First-principles data

- Mn₄Pt₃ in R3, 10 GPa: HSE06 hybrid DFT (remark: not the ground state) density of electronic states g(E) within roughly 0.2 eV on either side of the Fermi level 0.408 states/eV per atom, spin polarization P close to the Fermi level -29.51 %, largest local spin magnetic moment μ_spin 4.269 Bohr magnetons
- AuHf₄C₂As in P6̄m2: r2SCAN meta-GGA density of electronic states g(E) within roughly 0.2 eV on either side of the Fermi level 0.420 states/eV per atom
- Cu₆RhNi in P4/mmm: PET-OMat-S (machine-learned potential) bulk elastic modulus 163 GPa
- Cu₂VGe in I4/mmm: PET-OMat-S (machine-learned potential) C44 15.27 GPa, Poisson's ratio νH in the Hill approximation 0.428
- SnNbO₄ in Cmmm: PET-OMat-S (machine-learned potential) (remark: without LO-TO splitting) highest-frequency Γ mode without LO–TO splitting 615 cm⁻¹
- Nb5W4 in I4/mmm, -1% biaxial strain in the (001) plane: r2SCAN meta-GGA cell parameter a 9.633 Å, c-axis lattice parameter 3.257 Å, D_calc 13.19 g/cm3, mean NN distance 2.766 Å, shortest Nb–neighbor distance in the first coordination shell 2.769 Å, largest Nb–ligand distance in the first coordination shell 3.300 Å
- Nb₃Ta₅ in P4/mmm, under biaxial strain of +0.75% in the (001) plane: r2SCAN meta-GGA (remark: doubtful) strain energy Es 1.634 meV/atom
- Mn₂SeTe in Pmmn, same cell size and shape as Cd₂SeTe: DFT (PBEsol) density of electronic states g(E) within roughly 0.2 eV on either side of the Fermi level 0.438 states/eV per atom, spin polarization P close to the Fermi level 1.45 %, largest local spin magnetic moment μ_spin 4.347 Bohr magnetons